When the (010) surface of BaMgF4 (Cmc21) (7.3 Å film) is calculated with HSE12, the electron affinity χ is 0.95 eV.
We ran PBEsol on the GaPtBa (001) surface (No. 198) (thickness t = 13.6 Å) and found that its surface energy is 0.84 J/m^2.